gas-phase dissociative ionization e⁻ + HfCp2Br2 → HfCp2Br + Br⁺ + 2 e⁻ / B2GP-PLYP-D3(BJ)//ωB97X-D3(BJ) (remark: not checked against measurements) / thermochemical reaction threshold ΔE(0 K): 15.77 eV
antipolar orthorhombic Pbca Hf0.5Zr0.5O2 with a lanthanum cation fraction of 6.25% and a compensating oxygen-vacancy concentration of 1.56% of O sites, clamped to the polar phase's (001) plane at -2% biaxial strain, in its own lowest orientation, one quasi-random Hf15Zr15La2O63 cell / r²SCAN+rVV10 / volume per cation site: 33.91 Å³ / σin-plane, mean (+ tensile, − compressive): -0.1 GPa
polar o-phase (Pca21) Hf0.5Zr0.5O2 (101) film with 12 layers of metal ions and vacuum on both sides, polar axis c, Hf and Zr in alternate planes, with 3 H2O taken up on each face and 1 × (H⁺ taken off on the positive face and H⁺ added on the negative face) per 37 Å² cell / r²SCAN+rVV10 (remark: not checked against measurements; some molecules are loosely bound and turn easily; sensitive to the arrangement of H; the k-mesh can miss a band edge) / electron affinity E_vac − EC (bulk EC, surface with positive bound polarization charge): 1.12 eV / electron affinity from the bulk CBM at the negative polar surface: 1.29 eV
step in which surface-bound Al(N(CH3)2)3 and ScCl3 react to leave Al(N(CH3)2)3Cl and ScCl2 bound to the (111) face of Al3Sc terminated by aluminum and scandium / optB88-vdW//rev-vdW-DF2 (remark: this method puts whole depositions too far uphill) / energy change of the surface reaction, each species adsorbed on its own: 0.62 eV
bare W(110), MoO2Cl2 adsorbed on a full inhibitor layer of (dimethylamino)trimethylsilane (bound by SiMe3(NMe2) → SiC5H14N* + ½ H2; 2.0 per nm²), less one molecule per cell,, 1.48 nm² cell / r²SCAN+rVV10 (remark: not checked against measurements; the adsorbed precursor has a lower state, perhaps behind a barrier) / energy change on adsorption of the intact molecule (negative if bound): -5.13 eV
aqueous [Ni(C2H8N2)2(H2O)2]²⁺ ion, octahedral, triplet, ligand bound by 4 amine N; ligand, in any protonation state: ethylenediamine / B3LYP-D4/C-PCM with no outer waters / O–H distance for the bond involving the most positive hydrogen atom: 0.971 Å / zero-point vibrational energy: 733.2 kJ/mol / nickel coordination number (CN): 6
detachment of acac from BH in BHOC(CH3)(CHC(CH3)(O))* on Ir(111), with both fragments remaining adsorbed, acac: acetylacetonate / rev-vdW-DF2 / r(B···O) of the scissile bond in the transition structure: 2.19 Å / modulus of the imaginary harmonic frequency of the transition structure on a rigid slab: 225 cm^-1 / transition-state net Bader charge of the adsorbate: -0.17 e / ΔZPE‡ (forward): -0.07 eV
sublimation of crystalline WSF4 as intact molecules, chain structure, space group Pca21, 8 formula units per primitive cell / rev-vdW-DF2 (remark: this method missed its lab check on differences between like compounds) / ZPE correction to the sublimation energy: -2.1 kJ/mol
H_i in amorphous InGaZnO4 with a low mass density of 4.75 g/cm³, charge -1, as a hydroxyl whose O is bonded to In at 2.08 Å, In at 2.18 Å, with the next O 1.97 Å from H / r2SCAN (remark: a learned potential made the glass; this method's wavenumbers just missed their lab check) / O-H stretching vibration wavenumber without anharmonic correction: 3494 cm^-1 / r(O–H): 0.977 Å / net charge on H by Bader partitioning: 0.61 e
otherwise H-terminated Ge(110), band of the antisymmetric Si-H stretch of SiH3 bonded to Si (one mode per cell) at the reacting site after the step Si2H6(g) → Si2H5* + H* (at two bonded surface atoms (bare Ge and bare Ge)), 1.4 nm² cell / rev-vdW-DF2 (remark: the product may have lower forms) / average bond length for the stretching mode: 1.494 Å
acid dissociation [Co(OH)3(H2O)3] ⇌ [Co(OH)4(H2O)2]⁻ + H⁺ in water / ωB97M-V/SMD//B3LYP-D4 with 12 explicit outer waters (remark: this method missed its lab check; the method's mean absolute error on like measurements is 1.6 log units) / pK_a at 25 °C: 8.9 / standard molar Gibbs energy of reaction at 25 °C: 51.0 kJ/mol
Ru [P63/mmc], adsorbed atomic N on the (0001) surface, unreconstructed, with the B step (close-packed, with a triangular microfacet), on the vicinal (01-19) surface with terraces 10.5 Å wide on average, between A and B steps in turn, one N per 8.1 Å of step / PBEsol (remark: not checked against measurements) / step binding energy (most stable step site vs. most stable terrace site, positive if the step is favored): -0.31 eV / shift in step-edge energy per unit length for terrace-to-step transfer of nitrogen: 38 meV/Å / log10 of the step-to-terrace site occupancy ratio (most stable site of each, dilute Boltzmann estimate at 25 °C): -5.2 / log10 of the step-to-terrace site occupancy ratio (most stable site of each, dilute Boltzmann estimate at 200 °C): -3.3 / log10 of the step-to-terrace site occupancy ratio (most stable site of each, dilute Boltzmann estimate at 400 °C): -2.3
splitting of a free CH2FCHF molecule into neutral CH2FCH and F fragments, parent molecule: 1,2-difluoroethyl radical / PBE0-D3(BJ)//ωB97X-D3(BJ) (remark: not checked against measurements; a ground state's spin is unsure) / ΔE_diss(0 K): 5.17 eV
conversion of Ta(CH3)(NH)Cl2* + H* to Ta(NH)Cl2* + CH4* on the N termination of ε-TaN(10-11) / harmonic transition-state theory on rev-vdW-DF2 (remark: this method missed its lab check on barriers; the barrier may be far too high, as the path may not begin at the reactant's lowest pose) / log10 k_fwd (s⁻¹ per site, unit coverages) at 200 °C: -2.7 / log10 k_fwd (s⁻¹ per site, unit coverages) at 300 °C: 0.1 / log10 k_fwd (s⁻¹ per site, unit coverages) at 400 °C: 2.0 / log10 of the backward rate constant in site⁻¹ s⁻¹ at 300 °C and unit coverages: 1.6
the reaction TiBr3* → TiBr2* + Br* on Si-terminated TiSi(210) (axes b < c < a) / harmonic transition-state theory on RPBE//rev-vdW-DF2 / log10 of the forward rate constant in s⁻¹ at 200 °C: 6.9 / log10 of the forward rate constant in s⁻¹ at 300 °C: 7.9 / log10 of the forward rate constant in s⁻¹ at 400 °C: 8.6 / log10 of the backward rate constant in site⁻¹ s⁻¹ at 300 °C and unit coverages: 10.1
Si-substituted wurtzite Al0.75Sc0.25N (cation-site fraction 6.25%) with compensating cation vacancies (cation-site fraction 2.08%), (0001) film at +1% biaxial strain, one quasi-random Al32Sc12Si3N48 cell / r²SCAN+rVV10 (remark: this method missed its lab check) / εxx^∞ (x ⊥ c): 4.82 / ε∞ parallel to c: 5.04